First-principles data

formula & method & remark & mean Born effective charge (BEC) on aluminum atoms [e] & mean Born effective charge (BEC) on oxygen atoms [e] & mean Born effective charge (BEC) on titanium atoms [e] \\
\hline
amorphous Al$_{0.88}$Ti$_{0.12}$O$_{1.56}$ & r2SCAN+rVV10 & a learned potential made the glass & 2.86 & -1.93 & 4.14 \\